{"formula": "BiAuO3", "sg": "Pnma", "case": "at 300 K", "xc": "r2SCAN+rVV10", "phonon thermal conductivity (κph) [W/m·K]": 6.3, "kL (no isotope scattering) [W/m·K]": 6.3, "lattice thermal conductivity of a polycrystal with 100 nm grains [W/m·K]": 4.4, "phonon thermal diffusivity [mm²/s]": 2.7, "ρc_v [MJ/(m³ K)]": 2.33, "specific-heat-weighted anharmonic phonon linewidth in percent of frequency": 2.2}
{"formula": "Mn2O3F", "sg": "Amm2", "case": "at 300 K", "xc": "r2SCAN+U", "phononic part of the thermal conductivity for heat flow along the crystallographic a axis [W/m·K]": 40, "κL along b [W/m·K]": 28, "κL along c [W/m·K]": 6.5}
{"formula": "δ-Lu6UO12", "case": "at 300 K", "xc": "DFT (r2SCAN)", "phonon thermal conductivity (κph) [W/m·K]": 5.3, "kL (no isotope scattering) [W/m·K]": 5.3, "lattice thermal conductivity of a polycrystal with 100 nm grains [W/m·K]": 3.1, "phonon thermal diffusivity [mm²/s]": 2.1, "ρc_v [MJ/(m³ K)]": 2.50, "specific-heat-weighted anharmonic phonon linewidth in percent of frequency": 2.1}
{"formula": "BaPdF4", "sg": "I4/mcm", "case": "at 300 K", "xc": "DFT (r2SCAN)", "phonon thermal conductivity (κph) [W/m·K]": 2.6, "kL (no isotope scattering) [W/m·K]": 2.6, "lattice thermal conductivity of a polycrystal with 100 nm grains [W/m·K]": 1.9, "phonon thermal diffusivity [mm²/s]": 1.2, "ρc_v [MJ/(m³ K)]": 2.11, "specific-heat-weighted anharmonic phonon linewidth in percent of frequency": 4.8}